Computed values

| crystal | system | theory | remark | shortest bond length N-Al [Å] | longest bond length N-Al [Å] | bond length N-Al (to the adsorbate) [Å] |
|---|---|---|---|---|---|---|
| AlN(10-10), with one NH2 on each top Al and one H on each top N | surface N atom (bonded to 3 Al, and to Al of the adsorbate; 1.7 Å below the adsorbate-free surface's top heavy atom) beside the adsorbed product of the step N-AlEt2* + NH3 → N-AlEt(NH2)* + C2H6 (earlier: AlEt3 monomer binds at N-H and loses Et as C2H6), coverage 1.08 per nm² | r2SCAN+rVV10 | the product may have lower forms | 1.88 | 1.90 | 1.93 |